TlInZnSiTe<sub>4</sub> (space group I222) / r2SCAN meta-GGA / calculated direct band gap: 0.466 eV
InGa5P4As2 (space group P3m1) / DFT (PBEsol) / minimum optical phonon frequency ω<sub>min</sub> at the Γ point (imaginary modes negative): 35.56 1/cm
In<sub>3</sub>Al<sub>4</sub>P<sub>4</sub>Bi<sub>3</sub> (space group R3m) / DFT (PBEsol) / calculated energy band gap: 0.00 eV
sodium ozonide (space group P2<sub>1</sub>), +0.5% axial strain in the [001] direction / PET-OMat-S (machine-learned potential) (remark: without LO-TO splitting) / ω<sub>max</sub>(Γ): 1052 1/cm
ordered Ga<sub>0.75</sub>Al<sub>1.25</sub>AsBi (space group R3m) / PET-OMAD-S (machine-learned potential) / mean atomic volume: 27.1 Å^3/atom
Ag<sub>6</sub>TeSe<sub>6</sub> (space group R-3m) / SevenNet-l3i5 (machine-learned potential) / mean atomic volume: 25.3 Å^3/atom
FePt<sub>2</sub>Ni intermetallic (space group P4/mmm) / DFT-LDA / mean atomic volume: 12.9 Å^3/atom
BeLi2SiTe4 (space group I-4) / r2SCAN meta-GGA / reciprocal of the direction-averaged inverse hole effective mass: 0.385 mₑ
La<sub>2</sub>CoSn intermetallic (space group R3m) / vdW-DF3-opt1 / density of states within about 0.2 eV of the Fermi energy: 0.919 states/eV per atom / average Fermi velocity: 2.412 10⁵ m/s
silver indium telluride (space group I-42d), (100) biaxial strain, ε<sub>∥</sub> = -2.4%, ε<sub>⊥</sub> = 0 / HSE06 hybrid DFT / calculated energy band gap: 1.08 eV [experimental value: unstrained AgInTe2 (chalcopyrite, I-42d): band gap = 0.97 eV (300 K)]
MgIn2GeO6 (space group R3) / r2SCAN+D3(BJ)-ATM / calculated energy band gap: 2.77 eV
NaCeS2 (space group R-3m), on the lattice of NaCeSe2 / DFT (PBEsol) / minimum optical phonon frequency ω<sub>min</sub> at the Γ point (imaginary modes negative): 77.44 1/cm
Ta<sub>2</sub>NbCN<sub>2</sub> (space group Pm) / r2SCAN meta-GGA / density of states within about 0.2 eV of the Fermi energy: 0.213 states/eV per atom
BaPt3Ag2 (space group P6/mmm) / rev-vdW-DF2 (remark: doubtful: it includes the strain energy of another functional's geometry) / formation energy from the elements: -0.41 eV/atom
PtPd<sub>3</sub> intermetallic (space group I4/mmm) / HSE06 hybrid DFT (remark: doubtful: it includes the strain energy of another functional's geometry) / formation energy from the elements: -0.01 eV/atom
zircon-type lutetium orthovanadate, (001) in-plane biaxial strain of +1.6% / HSE06 hybrid DFT / cell parameter a: 7.148 Å / unit-cell parameter c: 6.158 Å / calculated density: 6.120 g/cm^3 / mean nearest-neighbour (NN) spacing: 1.800 Å / shortest center-to-vertex distance in the Lu coordination polyhedron: 2.309 Å / maximum first-shell Lu–neighbour separation r<sub>max</sub>: 2.393 Å [experimental value: LuVO4 (zircon-type, I41/amd): density = 6.266 g/cm³ (single crystal, 296 K, X-ray density, single-crystal X-ray diffraction); unstrained LuVO4 (zircon, I41/amd): a = 7.026, c = 6.231 Å]
LaMnAsO<sub>6</sub> (space group P312) / DFT (PBEsol) / calculated energy band gap: 1.20 eV
Bi<sub>2</sub>Si<sub>2</sub>O<sub>7</sub> (space group C2/m), P = 3 GPa / r2SCAN meta-GGA / calculated direct band gap: 2.874 eV
ordered In<sub>0.5</sub>Ga<sub>0.5</sub>S (space group Pmn2<sub>1</sub>) / PBEsol+D3(BJ) (remark: doubtful: it includes the strain energy of another functional's geometry) / formation energy from the elements: -0.68 eV/atom
AsSb<sub>3</sub>Se<sub>3</sub>Te<sub>3</sub> (space group Pm) / r2SCAN+rVV10 / mean atomic volume: 29.4 Å^3/atom
ordered Sc<sub>0.6</sub>Al<sub>0.4</sub>N (space group I4/mmm) / r2SCAN meta-GGA / Voigt–Reuss–Hill shear modulus: 174.8 GPa / VRH Young's modulus: 415.9 GPa / elastic stiffness constant C<sub>11</sub>: 471.1 GPa / elastic stiffness constant C<sub>12</sub>: 56.91 GPa / elastic stiffness constant C<sub>13</sub>: 136.2 GPa
SnC<sub>2</sub>N<sub>2</sub>O<sub>2</sub> (space group P-1) / r2SCAN+rVV10 (remark: without LO-TO splitting) / ω<sub>max</sub>(Γ): 2291 1/cm
Ir<sub>4</sub>PdPt<sub>3</sub> intermetallic (space group I4/mmm), same cell size and shape as Co<sub>4</sub>PdPt<sub>3</sub> / DFT-LDA / density of states within about 0.2 eV of the Fermi energy: 1.187 states/eV per atom
MoPt2-type VPt<sub>2</sub> (space group Immm) / vdW-DF-cx / density of states within about 0.2 eV of the Fermi energy: 0.682 states/eV per atom / average Fermi velocity: 4.653 10⁵ m/s